Computed values

MnPd$_{12}$Pt$_3$ (P4/mmm) was studied in DFT-r2SCAN, where its ⟨q$_{Bader}$⟩(Mn) equals 0.97 e, its ⟨q$_{Bader}$⟩(Pd) equals -0.02 e and its ⟨q$_{Bader}$⟩(Pt) equals -0.23 e.

Cl$_6$Cs$_2$HgIn$_2$ (P-1) was studied in r2SCAN+rVV10, where its ⟨q$_{Bader}$⟩(Cs) equals 0.88 e, its ⟨q$_{Bader}$⟩(Hg) equals 0.02 e, its ⟨q$_{Bader}$⟩(In) equals 1.15 e and its ⟨q$_{Bader}$⟩(Cl) equals -0.68 e.

Within DFT-r2SCAN, Al$_3$Cu$_2$Pd$_2$ (R-3m) is found to have a ⟨q$_{Bader}$⟩(Pd) of -1.91 e, a ⟨q$_{Bader}$⟩(Cu) of -0.48 e and a ⟨q$_{Bader}$⟩(Al) of 1.60 e.

Al$_2$CCoNb$_3$ (Fd-3m) was studied in DFT-r2SCAN, where its ⟨q$_{Bader}$⟩(Nb) equals 1.00 e, its ⟨q$_{Bader}$⟩(Co) equals -2.80 e, its ⟨q$_{Bader}$⟩(Al) equals 0.88 e and its ⟨q$_{Bader}$⟩(C) equals -1.96 e.

Within r2SCAN+rVV10, As$_2$SSe$_2$ (C2/m) is found to have a ⟨q$_{Bader}$⟩(As) of 0.71 e, a ⟨q$_{Bader}$⟩(Se) of -0.37 e and a ⟨q$_{Bader}$⟩(S) of -0.67 e.

Within r2SCAN+rVV10, Br$_6$PbSnTl (P-31c) is found to have a ⟨q$_{Bader}$⟩(Tl) of 0.72 e, a ⟨q$_{Bader}$⟩(Pb) of 1.21 e, a ⟨q$_{Bader}$⟩(Sn) of 1.44 e and a ⟨q$_{Bader}$⟩(Br) of -0.56 e.

Within r2SCAN+rVV10, Bi$_4$CaMg$_5$ (P-3m1) is found to have a ⟨q$_{Bader}$⟩(Ca) of 1.42 e, a ⟨q$_{Bader}$⟩(Mg) of 1.53 e and a ⟨q$_{Bader}$⟩(Bi) of -2.27 e.

Within DFT-r2SCAN, CaGaPRu$_2$ (I4mm) is found to have a ⟨q$_{Bader}$⟩(Ca) of 1.42 e, a ⟨q$_{Bader}$⟩(Ru) of -0.48 e, a ⟨q$_{Bader}$⟩(Ga) of 0.12 e and a ⟨q$_{Bader}$⟩(P) of -0.58 e.

Sc3Ag2Al (Cmmm) was studied in DFT-r2SCAN, where its ⟨q$_{Bader}$⟩(Sc) equals 1.48 e, its ⟨q$_{Bader}$⟩(Ag) equals -1.59 e and its ⟨q$_{Bader}$⟩(Al) equals -1.28 e.

Within r2SCAN+rVV10, C10H20ClNO3 (Cc) is found to have a ⟨q$_{Bader}$⟩(C) of 0.32 e, a ⟨q$_{Bader}$⟩(H) of 0.11 e, a ⟨q$_{Bader}$⟩(O) of -1.22 e, a ⟨q$_{Bader}$⟩(N) of -1.02 e and a ⟨q$_{Bader}$⟩(Cl) of -0.76 e.

Ba$_3$Bi$_2$O$_9$Ru (P-3c1) was studied in DFT-r2SCAN, where its ⟨q$_{Bader}$⟩(Ba) equals 1.60 e, its ⟨q$_{Bader}$⟩(Bi) equals 2.09 e, its ⟨q$_{Bader}$⟩(Ru) equals 2.07 e and its ⟨q$_{Bader}$⟩(O) equals -1.23 e.

Within r2SCAN+rVV10, C$_{10}$H$_{22}$Cl$_6$Ga$_2$Se$_2$ (P-1) is found to have a ⟨q$_{Bader}$⟩(Ga) of 1.52 e, a ⟨q$_{Bader}$⟩(C) of -0.06 e, a ⟨q$_{Bader}$⟩(H) of 0.04 e, a ⟨q$_{Bader}$⟩(Se) of 0.19 e and a ⟨q$_{Bader}$⟩(Cl) of -0.61 e.

Pt6CuAl (P4/mmm) was studied in DFT-r2SCAN, where its ⟨q$_{Bader}$⟩(Pt) equals -0.45 e, its ⟨q$_{Bader}$⟩(Cu) equals 0.49 e and its ⟨q$_{Bader}$⟩(Al) equals 2.23 e.

Ir$_2$Mg (P6$_3$/mmc) was studied in DFT-r2SCAN, where its ⟨q$_{Bader}$⟩(Mg) equals 1.66 e and its ⟨q$_{Bader}$⟩(Ir) equals -0.83 e.

Ca4Pt3Au (P4/mmm) was studied in DFT-r2SCAN, where its ⟨q$_{Bader}$⟩(Ca) equals 1.38 e, its ⟨q$_{Bader}$⟩(Pt) equals -1.47 e and its ⟨q$_{Bader}$⟩(Au) equals -1.11 e.

C$_{14}$H$_{14}$ClNO$_5$ (P2$_1$) was studied in r2SCAN+rVV10, where its ⟨q$_{Bader}$⟩(C) equals 0.22 e, its ⟨q$_{Bader}$⟩(H) equals 0.10 e, its ⟨q$_{Bader}$⟩(O) equals -0.91 e, its ⟨q$_{Bader}$⟩(N) equals 0.42 e and its ⟨q$_{Bader}$⟩(Cl) equals -0.26 e.

NiTi$_2$V$_3$ (R-3m) was studied in DFT-r2SCAN, where its ⟨q$_{Bader}$⟩(Ti) equals 1.17 e, its ⟨q$_{Bader}$⟩(V) equals -0.22 e and its ⟨q$_{Bader}$⟩(Ni) equals -1.68 e.

HfCo2Zn (P4/mmm) was studied in DFT-r2SCAN, where its ⟨q$_{Bader}$⟩(Hf) equals 1.41 e, its ⟨q$_{Bader}$⟩(Co) equals -0.65 e and its ⟨q$_{Bader}$⟩(Zn) equals -0.11 e.

Ru$_2$Zr (Fd-3m) was studied in DFT-r2SCAN, where its ⟨q$_{Bader}$⟩(Zr) equals 1.59 e and its ⟨q$_{Bader}$⟩(Ru) equals -0.80 e.

BiHo$_5$Ni$_2$ (I4/mcm) was studied in DFT-r2SCAN, where its ⟨q$_{Bader}$⟩(Ho) equals 1.17 e, its ⟨q$_{Bader}$⟩(Ni) equals -1.94 e and its ⟨q$_{Bader}$⟩(Bi) equals -1.95 e.

C$_{14}$H$_{17}$NO$_2$S$_3$ (P-1) was studied in r2SCAN+rVV10, where its ⟨q$_{Bader}$⟩(C) equals -0.01 e, its ⟨q$_{Bader}$⟩(H) equals 0.04 e, its ⟨q$_{Bader}$⟩(O) equals -1.37 e, its ⟨q$_{Bader}$⟩(N) equals -1.27 e and its ⟨q$_{Bader}$⟩(S) equals 1.13 e.

BaInOSr$_2$ (P4/mmm) was studied in r2SCAN+rVV10, where its ⟨q$_{Bader}$⟩(Ba) equals 1.10 e, its ⟨q$_{Bader}$⟩(Sr) equals 1.30 e, its ⟨q$_{Bader}$⟩(In) equals -2.16 e and its ⟨q$_{Bader}$⟩(O) equals -1.54 e.

C15H10F5NO (Cc) was studied in r2SCAN+rVV10, where its ⟨q$_{Bader}$⟩(C) equals 0.34 e, its ⟨q$_{Bader}$⟩(H) equals 0.09 e, its ⟨q$_{Bader}$⟩(O) equals -1.23 e, its ⟨q$_{Bader}$⟩(N) equals -1.33 e and its ⟨q$_{Bader}$⟩(F) equals -0.67 e.

CaYNi4P4 (P4/mmm) was studied in DFT-r2SCAN, where its ⟨q$_{Bader}$⟩(Ca) equals 1.37 e, its ⟨q$_{Bader}$⟩(Y) equals 1.72 e, its ⟨q$_{Bader}$⟩(Ni) equals -0.02 e and its ⟨q$_{Bader}$⟩(P) equals -0.76 e.

CsNa$_2$Si$_{17}$ (Fd-3m) was studied in DFT-r2SCAN, where its ⟨q$_{Bader}$⟩(Cs) equals 0.75 e, its ⟨q$_{Bader}$⟩(Na) equals 0.82 e and its ⟨q$_{Bader}$⟩(Si) equals -0.14 e.

Within r2SCAN+rVV10, C$_{36}$H$_{26}$N$_8$ (P-1) is found to have a ⟨q$_{Bader}$⟩(C) of 0.23 e, a ⟨q$_{Bader}$⟩(H) of 0.07 e and a ⟨q$_{Bader}$⟩(N) of -1.28 e.

Br$_4$Cl$_4$Hg$_2$PdRb$_2$ (C2/m) was studied in r2SCAN+rVV10, where its ⟨q$_{Bader}$⟩(Rb) equals 0.87 e, its ⟨q$_{Bader}$⟩(Hg) equals 0.74 e, its ⟨q$_{Bader}$⟩(Pd) equals 0.65 e, its ⟨q$_{Bader}$⟩(Br) equals -0.40 e and its ⟨q$_{Bader}$⟩(Cl) equals -0.57 e.

K$_3$Mo$_3$O$_{12}$Sc (Pca2$_1$) was studied in DFT-r2SCAN, where its ⟨q$_{Bader}$⟩(K) equals 0.89 e, its ⟨q$_{Bader}$⟩(Sc) equals 2.18 e, its ⟨q$_{Bader}$⟩(Mo) equals 2.71 e and its ⟨q$_{Bader}$⟩(O) equals -1.08 e.

Na2ZrSb2Se6 (C2/m) was studied in r2SCAN+rVV10, where its ⟨q$_{Bader}$⟩(Na) equals 0.86 e, its ⟨q$_{Bader}$⟩(Zr) equals 2.04 e, its ⟨q$_{Bader}$⟩(Sb) equals 1.09 e and its ⟨q$_{Bader}$⟩(Se) equals -0.99 e.

Within r2SCAN+rVV10, Bi$_5$Ca$_2$Sr$_5$ (C2/m) is found to have a ⟨q$_{Bader}$⟩(Sr) of 1.38 e, a ⟨q$_{Bader}$⟩(Ca) of 1.39 e and a ⟨q$_{Bader}$⟩(Bi) of -1.94 e.

MgO$_7$P$_2$Sn (P-1) was studied in DFT-r2SCAN, where its ⟨q$_{Bader}$⟩(Mg) equals 1.80 e, its ⟨q$_{Bader}$⟩(Sn) equals 1.52 e, its ⟨q$_{Bader}$⟩(P) equals 3.88 e and its ⟨q$_{Bader}$⟩(O) equals -1.58 e.

Within DFT-r2SCAN, CaIn2N2 (R-3m) is found to have a ⟨q$_{Bader}$⟩(Ca) of 1.47 e, a ⟨q$_{Bader}$⟩(In) of 0.94 e and a ⟨q$_{Bader}$⟩(N) of -1.67 e.